tetragonal (P42/nmc) phase of HfO2 doped with Sc on 6.25% of cation sites, with 1.56% of the O sites vacant for charge compensation, clamped to the polar phase's (001) plane at 0% biaxial strain, in its own lowest orientation, one quasi-random Hf30Sc2O63 cell by r²SCAN+rVV10 (remark: the tetragonal cell is distorted, and is tetragonal only on average) → mean Born effective charge of Sc 3.86 e, mean Born effective charge of Hf 5.19 e, mean Born effective charge of O -2.59 e
monoclinic P21/c HfO2 co-doped with Sc (12.5%) and Nb (12.5%) on the cation sublattice, stress-free, one quasi-random Hf24Sc4Nb4O64 cell by r²SCAN+rVV10 → mean Born effective charge of Sc 3.96 e, mean Born effective charge of Hf 5.20 e, mean Born effective charge of Nb 6.18 e, mean Born effective charge of O -2.59 e
Sc:HfO2, monoclinic P21/c, with Sc on 6.25% of cation sites, compensating V_O on 1.56% and uncompensated V_O on 3.12% of O sites, stress-free, one quasi-random Hf30Sc2O61 cell by r²SCAN+rVV10 → mean Born effective charge of Sc 4.02 e, mean Born effective charge of Hf 5.01 e, mean Born effective charge of O -2.60 e
cation-codoped polar orthorhombic ZrO2 containing Sc (3.12% of cation sites) and V (3.12% of cation sites), stress-free, one quasi-random Zr30ScVO64 cell by r²SCAN+rVV10 → mean Born effective charge of Sc 4.11 e, mean Born effective charge of Zr 5.39 e, mean Born effective charge of V 5.73 e, mean Born effective charge of O -2.68 e
cation-codoped polar orthorhombic HfO2 containing Sc (12.5% of cation sites) and Ta (12.5% of cation sites), stress-free, one quasi-random Hf24Sc4Ta4O64 cell by r²SCAN+rVV10 → mean Born effective charge of Sc 4.01 e, mean Born effective charge of Hf 5.24 e, mean Born effective charge of Ta 6.22 e, mean Born effective charge of O -2.60 e
Hf0.5Zr0.5O2:Sc (Pca2₁, 6.25% cation-site substitution, 1.56% of O sites vacant for charge balance), (111) film at +1% biaxial strain, one quasi-random Hf15Zr15Sc2O63 cell by r²SCAN+rVV10 → mean Born effective charge of Sc 3.92 e, mean Born effective charge of Hf 5.21 e, mean Born effective charge of Zr 5.30 e, mean Born effective charge of O -2.63 e